We ran r2SCAN meta-GGA on a Sn atom occupying an Al lattice site in Al2 B5 N7 [C2, #5] (1 in 6) and found that its lattice parameter a is 8.705 Å, its b lattice parameter is 3.878 Å, its length of lattice vector c is 6.068 Å, its average of the 4 shortest interatomic distances from the doping site is 1.967 Å and its ΔV_atom/V_atom is 2.566 %.
We ran TM on a neutral missing C atom (next to 3 Ta and 2 W) in C3 N5 Ta3 W5 [Pm, #6] (32-atom cell, from the pure elements) (remark: doubtful: it includes the strain energy of another functional's geometry) and found that its formation energy E_f is 0.87 eV.
When a neutral H interstitial defect in C4 Nb1 Zr3 [Cmmm, #65] (32-atom cell) is calculated with r2SCAN+SOC, the density of states N(E) averaged over approximately EF ± 0.4 eV is 0.235 states/eV per atom.
When the C3 Hf2 Zr1(110) surface [I4/mmm, #139] (6.9 Å film) is calculated with DFT (PBEsol), the calculated energy band gap is 0.00 eV.
When Cr8Co [I4/mmm] is calculated with MEAM (force field), the C44 is 107.0 GPa, the highest Γ-point phonon frequency of the simulation cell is 299.4 cm^-1, the polycrystalline Poisson's ratio ν (Hill average) is 0.266, the longitudinal sound velocity vl (polycrystalline) is 6.610 km s⁻¹, the aggregate shear-wave velocity VS is 3.731 km s⁻¹ and the elastic Debye temperature θD is 543.5 K.
We ran optB88-vdW on a neutral Mo vacancy (site 2 of 2) in WTiMo2Se8 [Pmm2] (24-atom cell, from the pure elements) (remark: doubtful: it includes the strain energy of another functional's geometry) and found that its formation energy E_f is 4.48 eV.
We ran r2SCAN+rVV10 on the Cu1 Ni3(110) surface [P4/mmm, #123] (3.5 Å film) and found that its work function φ is 4.99 eV.
When La1 N3 Ta1 Zr1 [P2₁/m, #11] is calculated with WC, the density of states N(E) averaged over approximately EF ± 0.4 eV is 0.326 states/eV per atom.
We ran Stillinger-Weber (force field) on ordered Cd₀.₂Zn₀.₈S₀.₂Se₀.₈ [I-4m2, #119] and found that its modulus of rigidity (Hill average) is 30.76 GPa, its E_Hill is 80.06 GPa, its C11 is 109.7 GPa, its C12 is 40.28 GPa, its C13 is 51.05 GPa and its C33 is 100.7 GPa.
When a neutral Se-on-P antisite defect in N12 P6 Se1 Zn4 [I-43m, #217] (46-atom cell, from the pure elements) is calculated with r2SCAN+D3(BJ)-ATM, the formation energy E_f is 7.96 eV.
We ran DFT (PBEsol) on LuBiO3 [Pnma] and found that its calculated energy band gap is 2.80 eV.
We ran HSE06 hybrid DFT on the Ge1 Hf2 Ni1 Si1(010) surface [C2/m, #12] (7.7 Å film) and found that its calculated energy band gap is 0.00 eV.
When ordered LaP₀.₂₅Sb₀.₇₅ [Cmmm, #65] is calculated with r2SCAN meta-GGA, the formation enthalpy is -1.58 eV per atom.
When RbIBr₂ (rubidium dibromoiodide) [C2/m, #12] is calculated with r2SCAN meta-GGA (remark: doubtful), the direction-averaged hole mass mh (harmonic mean) is 1.343 mₑ.
When As2 F12 Mn1 [P-1, #2] is calculated with LDA+U, the largest local spin magnetic moment μ_spin is 4.630 μ_B.
We ran r2SCAN meta-GGA on Pd substituting for Pt in Ca3Pt2In3 [P31m] (1 in 6) and found that its lattice parameter a is 7.474 Å, its length of lattice vector c is 4.029 Å, its average of the 9 shortest interatomic distances from the doping site is 2.987 Å and its ΔV_atom/V_atom is -0.011 %.
We ran r2SCAN meta-GGA on ordered ScMnSi₀.₅Ge₀.₅ [Pmn2₁, #31] (remark: not the ground state) and found that its total magnetic moment per atom is 1.16 μB per atom.
When the (10-10) surface of Sc3RuAl3Sn2 [P-62m] (6.0 Å film) is calculated with DFT (PBEsol), the E_surf is 1.27 J m⁻².
We ran r2SCAN meta-GGA on Ni1 Pt1 Ta5 Ti1 [Pmm2, #25] and found that its aggregate shear-wave velocity VS is 2.686 km s⁻¹ and its elastic Debye temperature θD is 350.1 K.
When the (001) surface of FePt2 [I41/amd] (5.7 Å film) is calculated with HISS, the calculated energy band gap is 0.00 eV.
We ran r2SCAN+D3(BJ) on a neutral Cl-on-I antisite defect (site 1 of 2) in ordered TiCl₁.₅I₁.₅ [Amm2, #38] (32-atom cell) and found that its density of states N(E) averaged over approximately EF ± 0.4 eV is 0.433 states/eV per atom, its net μ_spin per cell is 0.001 μ_B and its largest local spin magnetic moment μ_spin is 0.004 μ_B.
When O8 Pb1 Si1 Sn5 [Imm2, #44] (far pair) is calculated with HSE06 hybrid DFT, the shortest Pb–Pb distance is 7.329 Å.
We ran r2SCAN meta-GGA on Mo3 Ta4 W4 [C2/m, #12] and found that its lattice parameter a is 28.70 Å, its b lattice parameter is 4.516 Å, its length of lattice vector c is 2.798 Å, its D_calc is 16.03 g cm⁻³, its mean nearest-neighbour distance is 2.745 Å and its β (conventional cell) is 93.35 degrees.
We ran DFT (PBEsol) on As2 Bi1 Cd2 Ge2 P1 [C2, #5] and found that its average distance between As and its 4 nearest neighbours is 2.562 Å and its average distance between Bi and its 4 nearest neighbours is 2.783 Å.
We ran HSE06 hybrid DFT on the ordered AlP₀.₂As₀.₂Sb₀.₆(010) surface [Imm2, #44] (6.3 Å film) and found that its calculated direct gap Eg,dir is 0.860 eV.
We ran r2SCAN meta-GGA on a neutral missing Se atom (site 1 of 3) in CdSe (cadmium selenide) [R3m, #160] (24-atom cell) and found that its mean radial displacement of the defect's first coordination shell (positive outward) is -0.251 Å and its maximum displacement of a host atom from its unrelaxed position is 0.810 Å.
When the (100) surface of TiAl5 [Cmmm] (7.9 Å film) is calculated with BEEF-vdW, the density of states N(E) averaged over approximately EF ± 0.2 eV is 0.673 states/eV per atom.
We ran HSE06 hybrid DFT on a neutral Pd vacancy (site 3 of 5) in ZrTiPd14 [P4/mmm] (32-atom cell) and found that its density of states N(E) averaged over approximately EF ± 0.4 eV is 0.552 states/eV per atom.
When a neutral missing Pt atom in Mg1 Pd1 Pt4 Sb1 [P4/mmm, #123] (28-atom cell) is calculated with r2SCAN meta-GGA, the density of states N(E) averaged over approximately EF ± 0.4 eV is 0.405 states/eV per atom.
When a neutral Cu-on-Zn antisite defect in Cu2 Hf3 Zn3 [P-62m, #189] (24-atom cell) is calculated with HSE06 hybrid DFT, the density of states N(E) averaged over approximately EF ± 0.4 eV is 0.592 states/eV per atom.
When a Zn atom occupying a Ga lattice site in ordered In₀.₇₅Ga₀.₂₅P₀.₅Sb₀.₅ [P1, #1] (1 in 4) is calculated with PET-OMat-S (machine-learned potential), the substitutional energy is 0.21 eV.
We ran DFT (PBEsol) on Ge2 Pd1 Sr2 [C2/m, #12] and found that its volume per atom is 25.1 A^3/atom.